Calculated properties

Calculations on a neutral vacancy on the niobium sublattice in LaN4NbSr2 (space group Pmn21) (32-atom cell, from the pure elements) with DFT-HSE06 yield an E_f of 13.45 eV.
With DFT-PBEsol, we obtain for a neutral iron self-interstitial in FeO5PZn (space group P-1) (32-atom cell, from the pure elements) an E_f of 0.45 eV.
With DFT-PBEsol, we obtain for a neutral vacancy on the molybdenum sublattice in MoSiV2 (space group Ama2) (32-atom cell, from the pure elements) an E_f of 3.15 eV.
Calculations on a neutral arsenic antisite on the antimony site (next to 4 In) in Al2As4In5Sb3 (space group Cm) (28-atom cell, from the pure elements) with DFT-HSE06 (remark: doubtful: it includes the strain energy of another functional's geometry) yield an E_f of -0.38 eV.
With DFT-HSE06, we obtain for a neutral vacancy on the nitrogen sublattice in BN2Zr4 (space group P21/m) (28-atom cell, from the pure elements) (remark: doubtful: it includes the strain energy of another functional's geometry) an E_f of 4.13 eV.
Calculations on a neutral Ti-on-Ni antisite (8-fold site) in TiNi2Te3 (space group P21/m) (24-atom cell, from the pure elements) with DFT (LDA) (remark: doubtful: it includes the strain energy of another functional's geometry) yield an E_f of -1.26 eV.
With HSE06+D3(BJ), we obtain for a neutral vacancy on the sulfur sublattice (site 5 of 5) in S5Se3Sn3Ti (space group P1) (24-atom cell, from the pure elements) (remark: doubtful: it includes the strain energy of another functional's geometry) an E_f of 1.85 eV.
Calculations on a neutral Ge-on-Pd antisite (site 2 of 5) in Pd12Ag3Ge (space group P4/mmm) (32-atom cell, from the pure elements) with DFT-PBEsol yield an E_f of -0.74 eV.
Calculations on a neutral Cu vacancy (site 1 of 2) in Cu3Sn (space group I4/mmm) (32-atom cell, Sn-rich) with DFT-HSE06 (remark: doubtful: it includes the strain energy of another functional's geometry) yield an E_f of 0.17 eV.
With DFT-PBEsol, we obtain for a neutral platinum antisite on the niobium site (next to 10 Nb and 4 Pt) in Nb4Pt (space group Fmmm) (35-atom cell, Nb-rich) an E_f of 0.51 eV.
With DFT-r2SCAN, we obtain for a neutral aluminum antisite on the zirconium site in Al8NiZr2 (space group P4/mmm) (33-atom cell, from the pure elements) an E_f of 2.40 eV.
Calculations on a neutral lanthanum self-interstitial in IrLa6Te2 (space group P31m) (27-atom cell, from the pure elements) with r²SCAN+D3(BJ) yield an E_f of 2.29 eV.
Calculations on a neutral H interstitial in Ga4Al2PAs5 (space group P1) (24-atom cell, from the pure elements) with PET-OMat-S (machine-learned potential) yield an E_f of 1.20 eV.
Calculations on a neutral vacancy on the sulfur sublattice (next to 2 Sn and 1 Zr) in ordered Hf0.5Zr0.5SnS4 (space group C2/m) (24-atom cell, from the pure elements) with DFT-r2SCAN yield an E_f of 1.75 eV.
With DFT-PBEsol, we obtain for a neutral scandium antisite on the platinum site (14-fold site) in Mg2Pt3Sc2 (space group R-3m) (49-atom cell, from the pure elements) (remark: doubtful) an E_f of 1.82 eV.
Calculations on a neutral antimony self-interstitial in AuPt12Sb3 (space group P4/mmm) (32-atom cell, from the pure elements) with r²SCAN+SOC (remark: doubtful: the cell's symmetry or starting geometry may have kept it from a lower structure) yield an E_f of 6.87 eV.
With PET-OMat-S (machine-learned potential), we obtain for a neutral Ge vacancy in Li4Sr3Ge2N6 (space group C2/m) (45-atom cell, from the pure elements) an E_f of 6.66 eV.
Calculations on a neutral vacancy on the strontium sublattice in Al3SiSr (space group I4mm) (45-atom cell, from the pure elements) with DFT (LDA) (remark: doubtful: it includes the strain energy of another functional's geometry) yield an E_f of 2.55 eV.
With DFT-PBEsol, we obtain for a neutral yttrium self-interstitial in CMo2Si2Y (space group P4/mmm) (48-atom cell, from the pure elements) an E_f of 4.28 eV.
With OFR2, we obtain for a neutral vacancy on the zinc sublattice (next to 3 S and 1 Se) in ordered Cd0.4Zn0.6S0.4Se0.6 (space group Cm) (30-atom cell, from the pure elements) (remark: doubtful: it includes the strain energy of another functional's geometry) an E_f of 3.71 eV.
Calculations on a neutral vacancy on the calcium sublattice in CaMoO5Si (space group C2/c) (32-atom cell, from the pure elements) with MS0 (remark: doubtful: it includes the strain energy of another functional's geometry) yield an E_f of 5.05 eV.
With r²SCAN+SOC, we obtain for a neutral Ga vacancy (next to 4 Ga and 7 Ti) in Ti3CuGa3 (space group C2/m) (42-atom cell, from the pure elements) (remark: doubtful: it includes the strain energy of another functional's geometry) an E_f of 2.52 eV.
Calculations on a neutral vacancy on the palladium sublattice in PdSbZr (space group Pnma) (24-atom cell, from the pure elements) with DFT-PBEsol yield an E_f of 0.95 eV.
With DFT-PBEsol, we obtain for a neutral Pb-on-Se antisite (site 2 of 2) in Pb4SSe3 (space group Imm2) (32-atom cell, from the pure elements) an E_f of 2.79 eV.
Calculations on a neutral silicon antisite on the palladium site (site 3 of 3) in NiPd3Si4 (space group Pm) (32-atom cell, from the pure elements) with DFT-PBEsol yield an E_f of 2.59 eV.
Calculations on a neutral vacancy on the selenium sublattice (site 2 of 4) in ordered W0.25Mo0.75Se2 (space group Imm2) (24-atom cell, from the pure elements) with r²SCAN+rVV10 yield an E_f of 3.24 eV.
With PET-OMat-S (machine-learned potential), we obtain for a neutral N vacancy (site 1 of 3) in Ti8N4O (space group P-4m2) (26-atom cell, from the pure elements) an E_f of 3.56 eV.
Calculations on a neutral tin antisite on the potassium site in K2O6SnTa (space group Fm-3m) (30-atom cell, from the pure elements) with DFT-PBEsol yield an E_f of -2.08 eV.
Calculations on a neutral interstitial boron atom in Au3BiMg4 (space group R-3m) (32-atom cell, from the pure elements) with DFT-PBEsol yield an E_f of 2.23 eV.
Calculations on a neutral sulfur antisite on the carbon site in C2InSZr4 (space group P-6m2) (32-atom cell, from the pure elements) with MS0 (remark: doubtful: it includes the strain energy of another functional's geometry) yield an E_f of -0.28 eV.
With r²SCAN+rVV10, we obtain for a neutral vacancy on the lead sublattice (site 2 of 2) in InLiO6Pb2 (space group R3) (30-atom cell, from the pure elements) (remark: doubtful: it includes the strain energy of another functional's geometry) an E_f of 9.47 eV.
With r²SCAN+rVV10, we obtain for a neutral Zr vacancy (site 2 of 2) in Zr2Ti2CrN5 (space group I4mm) (50-atom cell, from the pure elements) (remark: not the ground state) an E_f of 2.68 eV.